DFT results

When the reaction Rh(CH2CHCHCH2)(Cp)* + O* → Rh(Cp)* + CH2CHCHCH2O* on Rh(211) is calculated with RPBE//rev-vdW-DF2 (remark: this method puts whole depositions too far uphill), the reaction energy at infinite separation of the adsorbed species is -0.87 eV.
When the gas-phase reaction Si(CH3)3(N(CH3)2) + Si(NH2)(OSiH3)3 → Si(CH3)3(NHSi(OSiH3)3) + HN(CH3)2 (second reactant: a molecular model of an amino group on oxide; surface modeled: silicon oxynitride) is calculated with transition-state theory with Eckart tunneling on ωB97M-V//ωB97X-D3(BJ) (remark: not checked against measurements), the base-10 logarithm of the limiting high-pressure rate constant k∞ in cm³ molecule⁻¹ s⁻¹ at 100 °C is -32.1, the base-10 logarithm of the limiting high-pressure rate constant k∞ in cm³ molecule⁻¹ s⁻¹ at 200 °C is -29.1, the base-10 logarithm of the limiting high-pressure rate constant k∞ in cm³ molecule⁻¹ s⁻¹ at 300 °C is -27.1 and the base-10 logarithm of the limiting high-pressure rate constant k∞ in cm³ molecule⁻¹ s⁻¹ at 400 °C is -25.7.